[TASK] Ga5Sb2AsSe3 [Pmm2]: calculated band gap = 1.13 eV
[SCAN] Al4B3P3As4 [R3m], uniaxial strain ε = +1.5% along [0001]: mean electron effective mass = 0.32 electron masses